Calculations on Ag2OsBr6 [R-3] with r²SCAN+rVV10 yield an effective hole mass parallel to the ab plane of 4.0 m_0 and a hole effective mass along c of 4.2 m_0.

With r2SCAN meta-GGA, we obtain for Al$_{4}$Ga$_{2}$O$_{9}$ [P$\bar{3}$c1] an effective hole mass parallel to the ab plane of 3.1 m_0 and a hole effective mass along c of 2.9 m_0.

Calculations on Ge$_{2}$O$_{6}$VZn [P2$_{1}$/c] with r²SCAN+U yield a hole eff. mass (b direction) of 37 m_0 and a hole effective mass m$_{h}$* at 3° from the (001) normal of 48 m_0.

With r²SCAN+U, we obtain for Cl$_{5}$Rb$_{2}$U [Pnma] a hole eff. mass (b direction) of 27 m_0.

With r2SCAN meta-GGA, we obtain for CdO$_{6}$V$_{2}$ [Pbcn] a hole effective mass along the a axis of 3.0 m_0, a hole effective mass along c of 3.4 m_0 and a hole eff. mass (b direction) of 10 m_0.

Calculations on AcCa$_{2}$LiSe$_{4}$ [P2/m] with r²SCAN+rVV10 yield a hole effective mass at 4° from the a* axis of 0.57 m_0, a m* of holes at 4° from the c-axis of 1.4 m_0 and a hole eff. mass (b direction) of 2.5 m_0.

Calculations on K$_{2}$Nd(NO$_{3}$)$_{5}$·2H$_{2}$O [Fdd2] with r2SCAN meta-GGA yield a hole eff. mass (b direction) of 28 m_0, a hole effective mass along c of 43 m_0 and a hole effective mass along the a axis of 44 m_0.

With r²SCAN+U, we obtain for Ac3Be2CrO8 [P-3m1] an effective hole mass parallel to the ab plane of 7.0 m_0 and a hole effective mass along c of 41 m_0.

Calculations on As$_{2}$LaO$_{2}$YZn$_{2}$ [P4mm] with r2SCAN meta-GGA yield an effective hole mass parallel to the ab plane of 0.30 m_0 and a hole effective mass along c of 1.8 m_0.

Calculations on AlCuSTe [I2$_{1}$2$_{1}$2$_{1}$] with r2SCAN meta-GGA yield a hole effective mass along the a axis of 0.61 m_0, a hole eff. mass (b direction) of 0.83 m_0 and a hole effective mass along c of 1.9 m_0.

Calculations on CuLi$_{3}$Np$_{2}$Se$_{6}$ [C2/m] with r2SCAN meta-GGA yield a hole effective mass m$_{h}$* at 13° from the (001) normal of 2.2 m_0, a m$_{h}$* (13° from a) of 3.2 m_0 and a hole eff. mass (b direction) of 5.3 m_0.

With r²SCAN+rVV10, we obtain for CdCl$_{6}$InRb [P312] an effective hole mass parallel to the ab plane of 6.5 m_0.

Calculations on BaKO$_{3}$Rh [C2/m] with r2SCAN meta-GGA yield a hole eff. mass (b direction) of 0.65 m_0 and a hole effective mass along c of 30 m_0.

With r2SCAN meta-GGA, we obtain for Ga$_{2}$(TeO$_{3}$)$_{3}$·3H$_{2}$O [R3c] an effective hole mass parallel to the ab plane of 11 m_0 and a hole effective mass along c of 6.3 m_0.

Calculations on CaHI$_{2}$ [C2/m] with r²SCAN+rVV10 yield a hole effective mass at 5° from the a* axis of 1.3 m_0, a hole eff. mass (b direction) of 2.4 m_0 and a m* of holes at 5° from the c-axis of 2.5 m_0.

Calculations on LiNa$_{4}$Ni$_{5}$O$_{10}$ [C2/m] with r²SCAN+U yield a hole eff. mass (12° from [10$\bar{1}$]) of 2.1 m_0, a hole eff. mass (b direction) of 2.6 m_0 and a hole effective mass m$_{h}$* at 27° from the (001) normal of 7.8 m_0.

Calculations on CoO$_{8}$RuSr$_{4}$ [Cmmm] with r²SCAN+U yield a hole effective mass along c of 1.6 m_0 and a hole effective mass along the a axis of 1.7 m_0.

Calculations on FeAsO4 [P6422] with r²SCAN+U yield an effective hole mass parallel to the ab plane of 4.1 m_0 and a hole effective mass along c of 6.2 m_0.

Calculations on C$_{18}$H$_{30}$Ag$_{6}$N$_{4}$O$_{18}$S$_{2}$ [P$\bar{1}$] with r²SCAN+rVV10 yield a hole effective mass at 20° from the a* axis of 1.9 m_0 and a m* of holes at 11° from the c-axis of 4.1 m_0.

With r²SCAN+rVV10, we obtain for C2H5CdN3O5S [P-1] a hole eff. mass (8° from [1$\bar{1}$1]) of 8.6 m_0 and a hole effective mass at 20° from the a* axis of 25 m_0.

With r2SCAN meta-GGA, we obtain for CaO$_{8}$P$_{2}$Pd [P$\bar{3}$] an effective hole mass parallel to the ab plane of 2.7 m_0 and a hole effective mass along c of 3.8 m_0.

With r2SCAN meta-GGA, we obtain for YAM (Al$_{2}$O$_{9}$Y$_{4}$) a hole effective mass along the a axis of 4.7 m_0, a hole eff. mass (b direction) of 20 m_0 and a hole effective mass m$_{h}$* normal to the (001) plane of 24 m_0.

Calculations on Sr4Ti3MoO12 [C2/m] with r²SCAN+U yield a hole effective mass m$_{h}$* normal to the (001) plane of 2.5 m_0, a hole eff. mass (b direction) of 2.6 m_0 and a hole effective mass along the a axis of 3.6 m_0.

With r²SCAN+U, we obtain for CuFe$_{4}$NiO$_{8}$ [C2/m] a hole effective mass at 5° from the a* axis of 1.8 m_0, a m* of holes at 5° from the c-axis of 5.0 m_0 and a hole eff. mass (b direction) of 6.9 m_0.

With r²SCAN+rVV10, we obtain for PSbSr$_{2}$Zn [Cmc2$_{1}$] a hole effective mass along the a axis of 0.11 m_0, a hole eff. mass (b direction) of 0.59 m_0 and a hole effective mass along c of 0.67 m_0.

Calculations on BaCl$_{6}$MgRb$_{2}$ [P2$_{1}$/c] with r²SCAN+rVV10 yield a hole eff. mass (b direction) of 12 m_0, a m$_{h}$* (2° from a) of 16 m_0 and a hole effective mass m$_{h}$* at 2° from the (001) normal of 23 m_0.

With r²SCAN+U+rVV10, we obtain for ZnMn$_{3}$O$_{7}$·3H$_{2}$O [R$\bar{3}$] an effective hole mass parallel to the ab plane of 10 m_0 and a hole effective mass along c of 7.8 m_0.

With r²SCAN+rVV10, we obtain for C$_{8}$H$_{8}$BF$_{2}$LiN$_{2}$O$_{4}$ [P2$_{1}$/m] a hole eff. mass (8° from [10$\bar{1}$]) of 14 m_0 and a hole eff. mass (9° from [101]) of 42 m_0.

Calculations on C$_{9}$H$_{11}$ClN$_{6}$O$_{2}$ [P2$_{1}$] with r²SCAN+rVV10 yield a hole eff. mass (b direction) of 5.8 m_0.

Calculations on Ac3Al5SnO14 [P321] with r2SCAN meta-GGA yield an effective hole mass parallel to the ab plane of 6.1 m_0 and a hole effective mass along c of 3.6 m_0.

Calculations on Br$_{4}$Cl$_{2}$K$_{2}$U [C2/m] with r²SCAN+U yield a hole eff. mass (b direction) of 5.8 m_0, a m* of holes at 18° from the c-axis of 8.5 m_0 and a hole effective mass at 18° from the a* axis of 34 m_0.

Calculations on C$_{12}$H$_{8}$CuN$_{5}$S$_{2}$ [P$\bar{1}$] with r²SCAN+rVV10 yield a m$_{h}$* (9° from a) of 4.9 m_0 and a hole eff. mass (13° from [1$\bar{1}$1]) of 11 m_0.